Computed values

PBEsol gives a neutral Se interstitial in triclinic Ir3 Se4 Te4 [P$\bar{1}$, no. 2] (calculated in a cell of 33 atoms) a largest shift of a host atom of 0.308 Å.

PBEsol predicts that a neutral C interstitial in rhombohedral C1 O1 Ti2 [R$\bar{3}$m, no. 166] (calculated in a cell of 28 atoms) has a largest shift of a host atom of 0.357 Å.

PBE+D3(BJ) gives a neutral S interstitial in trigonal ordered In$_{0.25}$Ga$_{0.75}$Se$_{0.75}$S$_{0.25}$ [P3m1, no. 156] (calculated in a cell of 32 atoms) a largest shift of a host atom of 0.826 Å.

PBEsol predicts that a neutral C-site vacancy (site 2 of 4) in monoclinic ordered SnSi$_{1.5}$Ge$_{0.5}$C$_2$ [Cm, no. 8] (calculated in a cell of 30 atoms) has a largest shift of a host atom of 0.197 Å.

PBE gives a neutral O interstitial in zinc-blende ZnSe [F-43m] (32-atom cell) a largest shift of a host atom of 0.742 Å.

PBEsol gives a neutral H interstitial in SnSi2Ge3 [I-4m2] (30-atom cell) a largest shift of a host atom of 0.565 Å.

PBEsol predicts that a neutral C interstitial in rhombohedral Ni1 Pd1 Si4 [R$\bar{3}$m, no. 166] (calculated in a cell of 24 atoms) has a largest shift of a host atom of 0.524 Å.

r²SCAN+D3(BJ) predicts that a neutral H interstitial in triclinic ordered Sb$_2$Se$_{1.5}$Te$_{1.5}$ [P$\bar{1}$, no. 2] (calculated in a cell of 30 atoms) has a largest shift of a host atom of 0.287 Å.

PBE predicts that a neutral N interstitial in willemite-II Si3N4 [I-43d] (28-atom cell) has a largest shift of a host atom of 0.713 Å.

PBEsol predicts that a neutral O-site vacancy (next to 1 Ti) in tetragonal perovskite BaTiO$_3$ (calculated in a cell of 30 atoms) has a largest shift of a host atom of 0.244 Å.

PBEsol predicts that a neutral O interstitial in tetrataenite (NiFe) (calculated in a cell of 32 atoms) has a largest shift of a host atom of 0.127 Å.

PBEsol predicts that a neutral K interstitial in K4NaCl5 [I4/m] (30-atom cell) has a largest shift of a host atom of 2.531 Å.

r²SCAN predicts that a neutral Se interstitial in trigonal Cd3 Mg3 Se1 Te5 [P3m1, no. 156] (calculated in a cell of 36 atoms) has a largest shift of a host atom of 1.309 Å.

PBEsol gives a neutral Li interstitial in rhombohedral As2 Ge1 Zn1 [R3m, no. 160] (calculated in a cell of 28 atoms) a largest shift of a host atom of 0.066 Å.

PBE gives a neutral O interstitial in trigonal Ba1 C1 Cd2 Se1 [P3m1, no. 156] (-1% biaxial strain in the (0001) plane of the ordered structure, 30-atom supercell) a largest shift of a host atom of 0.564 Å.

PBE predicts that a neutral C-site vacancy (site 1 of 3) in trigonal C3 Ge3 Si2 [P3m1, no. 156] (calculated in a cell of 32 atoms) has a largest shift of a host atom of 0.168 Å.

PBEsol predicts that a neutral Li interstitial in diamond cubic Si (calculated in a cell of 54 atoms) has a largest shift of a host atom of 0.083 Å.

PBEsol gives a neutral Cu interstitial in monoclinic ordered Ge$_{1.5}$Si$_{1.5}$N$_4$ [C2, no. 5] (calculated in a cell of 28 atoms) a largest shift of a host atom of 0.597 Å.

r²SCAN gives a neutral Mo interstitial in tetragonal Ba2 Ca1 Mo1 O6 [I4/m, no. 87] (calculated in a cell of 30 atoms) a largest shift of a host atom of 0.827 Å.

rVV10 predicts that a neutral Se interstitial in monoclinic ordered WSe$_{1.25}$Te$_{0.75}$ [Cm, no. 8] (calculated in a cell of 24 atoms) (remark: doubtful: the cells may differ in a second way, such as a distortion that only some of them made, so their differences needn't come from the stated change) has a largest shift of a host atom of 1.073 Å.

PBEsol gives a neutral C interstitial in cubic Al1 Mo6 Pt1 [Pm$\bar{3}$, no. 200] (calculated in a cell of 32 atoms) a largest shift of a host atom of 0.387 Å.

PBEsol gives a neutral Hg interstitial in tetragonal Ba2 Cu1 Hg1 O4 [P4/mmm, no. 123] (calculated in a cell of 32 atoms) a largest shift of a host atom of 0.182 Å.

PBEsol gives a neutral Sc interstitial in monoclinic ordered Sc$_{0.25}$Ga$_{0.25}$Al$_{0.5}$N [Cm, no. 8] (calculated in a cell of 32 atoms) a largest shift of a host atom of 2.565 Å.

PBEsol gives a neutral Hf interstitial in HfGe2 [Cmcm] (30-atom cell) a largest shift of a host atom of 0.505 Å.

PBEsol gives a neutral C interstitial in trigonal C3 Hf1 Nb1 Ti1 [P3m1, no. 156] (calculated in a cell of 24 atoms) a largest shift of a host atom of 0.331 Å.

PBE+D3(BJ) predicts that a neutral S interstitial in hexagonal ordered InSe$_{0.5}$S$_{0.5}$ [P$\bar{6}$m2, no. 187] (calculated in a cell of 32 atoms) has a largest shift of a host atom of 2.152 Å.

PBE predicts that a neutral O-site vacancy (site 4 of 4) in trigonal ordered Mg$_2$Ge$_{0.5}$Si$_{0.5}$O$_4$ [P3m1, no. 156] (calculated in a cell of 28 atoms) has a largest shift of a host atom of 0.281 Å.

rev-vdW-DF2 predicts that a neutral I interstitial in trigonal Fe1 I3 [P$\bar{3}$1m, no. 162] (calculated in a cell of 24 atoms) has a largest shift of a host atom of 0.865 Å.

PBE gives a neutral C interstitial in orthorhombic Fe3 Ge2 Mn3 [Amm2, no. 38] (calculated in a cell of 32 atoms) a largest shift of a host atom of 0.140 Å.

LDA gives a neutral Si interstitial in monoclinic ordered Ge$_{0.9}$Si$_{0.1}$ [Cm, no. 8] (calculated in a cell of 30 atoms) a largest shift of a host atom of 0.312 Å.

PBEsol gives a neutral Cu interstitial in trigonal As1 Ga3 P1 Sb1 [P3m1, no. 156] (calculated in a cell of 24 atoms) a largest shift of a host atom of 0.414 Å.

r²SCAN predicts that a neutral H interstitial in MgCr2O4 [I41/amd] (28-atom cell) has a largest shift of a host atom of 0.430 Å.